## 4H-SiC, Mo_i center, 4H polytype, neutral charge state, directionally averaged
r2SCAN + T-matrix and Boltzmann transport results
remark: this method missed its lab check
lattice thermal conductivity κL (300 K, 1e17 defects/cm³): 427 W/m-K
phonon heat conductivity for 1 × 10¹⁸ defects per cubic centimetre at room temperature: 408 W/m-K
phonon contribution to the thermal conductivity at room temperature with 1 × 10¹⁹ defects per cm³: 309 W/m-K
κL at room temperature with 1 × 10²⁰ defects/cm³: 145 W/m-K

## ZnInGaO4 (R3m), Nb on In's site, ordered model, charge +2, no free-carrier scattering, 1e20 defects/cm³
HSE06 (partly with r2SCAN force constants) + T-matrix and Boltzmann transport results
remark: the same calculation in r2SCAN missed its lab check on dopants that give free carriers; the defect's scattering is probably a little low; the change in the bonds probably reaches beyond the atoms calculated; the real, disordered material conducts heat much less well
κ_lat perpendicular to c at room temperature: 22.1 W/m-K
lattice contribution to the thermal conductivity in the c direction at room temperature: 16.4 W/m-K

## AlN, Mg_Al center, direction-averaged, q = -1, n_def = 1e20 cm⁻³, carrier-phonon scattering not included
PBEsol (partly with r2SCAN force constants) + T-matrix and Boltzmann transport results
remark: the same calculation in r2SCAN missed its lab check on dopants that give free carriers
lattice thermal conductivity κL at room temperature in the mass-only approximation for defect scattering: 310 W/m-K